DFT results

PdZnAl4 in I422, substitutional gallium impurity at the zinc site (Ga_Zn), 1 in 4 by LDA (remark: doubtful: it includes the strain energy of another functional's geometry) => energy of substitution 0.11 eV
rock-salt CdS in Fm-3m, Mn substituting for Cd, 1 in 16 by LDA (remark: doubtful) => energy of substitution 0.63 eV
β-BiI, substitutional tellurium impurity at the iodine site (Te_I) (site 1 of 2), 1 in 12 by PET-OMAD-S+D3(BJ) (machine-learned potential) => energy of substitution 0.96 eV
In2GaP3 in I-4m2, substitutional magnesium impurity at the gallium site (Mg_Ga), under -1% of biaxial strain in the (001) plane (on the ordered crystal's own axes), 1 in 5 by PET-OMat-S (machine-learned potential) => energy of substitution 0.08 eV
ScRh3B in R-3m, substitutional aluminum impurity at the boron site (Al_B), 1 in 7 by r²SCAN (remark: doubtful: it includes the strain energy of another functional's geometry) => energy of substitution 2.83 eV
NbReSi in P31m, substitutional arsenic impurity at the silicon site (As_Si) (6-fold site), 1 in 9 by PBE => energy of substitution 1.19 eV
SnCdSe2 in P4/mmm, substitutional aluminum impurity at the cadmium site (Al_Cd), 1 in 8 by PET-OMat-S (machine-learned potential) => energy of substitution 0.05 eV
InAlO2 in P63/mmc, substitutional platinum impurity at the indium site (Pt_In), 1 in 8 by PBEsol (remark: doubtful) => energy of substitution 0.17 eV
Cd4S3Se in R-3m, substitutional arsenic impurity at the sulfur site (As_S) (site 2 of 2), 1 in 12 by SevenNet-l3i5 (machine-learned potential) => energy of substitution 1.52 eV
MgZnO2 in R3m, substitutional yttrium impurity at the magnesium site (Y_Mg) (site 1 of 2), 1 in 8 by PBEsol => energy of substitution -0.46 eV
Mo3CP2 in R32, substitutional boron impurity at the carbon site (B_C), 1 in 4 by LDA (remark: doubtful: it includes the strain energy of another functional's geometry) => energy of substitution -0.93 eV
ZrTiSi2 in Pmn21, substitutional germanium impurity at the silicon site (Ge_Si) (next to 2 Si, 3 Ti and 4 Zr), 1 in 16 by PET-MAD-S 1.6 (machine-learned potential) => energy of substitution 0.35 eV
TaWS4 in P-6m2, substitutional chromium impurity at the tungsten site (Cr_W), 1 in 4 by PET-OMat-S (machine-learned potential) (remark: doubtful: it includes the strain energy of another functional's geometry) => energy of substitution 0.77 eV
Ga4Al3Sb7 in Cm, substitutional arsenic impurity at the antimony site (As_Sb) (site 1 of 7), 1 in 21 by r²SCAN => energy of substitution -0.56 eV
SnGeBi4Te8 in P-1, Sb substituting for Te (site 2 of 4), 1 in 16 by r2SCAN+rVV10 => energy of substitution 0.79 eV
Mg2ZnO3 in P-3m1, F substituting for O (next to 3 Mg and 3 Zn), under +3% of biaxial strain in the (0001) plane ({111} on the underlying cubic axes), 1 in 12 by SevenNet-0 (machine-learned potential) => energy of substitution 1.08 eV
Pt4S3Se5 in P3m1, substitutional antimony impurity at the platinum site (Sb_Pt) (site 4 of 4), 1 in 12 by rev-vdW-DF2 => energy of substitution 0.75 eV
ScHf3 in P63/mmc, substitutional titanium impurity at the scandium site (Ti_Sc), 1 in 6 by PET-OMat-S (machine-learned potential) => energy of substitution 0.17 eV
MnAl2Te4 in Fmm2, substitutional silver impurity at the manganese site (Ag_Mn), 1 in 4 by PBEsol => energy of substitution -0.05 eV
B2NP in Cm, substitutional oxygen impurity at the nitrogen site (O_N) (site 2 of 3), 1 in 6 by LAK (remark: doubtful: it includes the strain energy of another functional's geometry) => energy of substitution -0.54 eV
kesterite-type Cu2ZnGeTe4, substitutional aluminum impurity at the zinc site (Al_Zn), 1 in 5 by PBEsol (remark: doubtful) => energy of substitution 0.10 eV
Sn2Si4CGe5 in P1, substitutional indium impurity at the tin site (In_Sn) (site 1 of 2), 1 in 4 by PBE => energy of substitution 0.05 eV
NbWS2Te2 in P-6m2, substitutional indium impurity at the tungsten site (In_W), 1 in 4 by LAK (remark: doubtful: it includes the strain energy of another functional's geometry) => energy of substitution 2.28 eV
SrCaF4 in P4/mmm, substitutional yttrium impurity at the calcium site (Y_Ca), 1 in 4 by PBE => energy of substitution 1.86 eV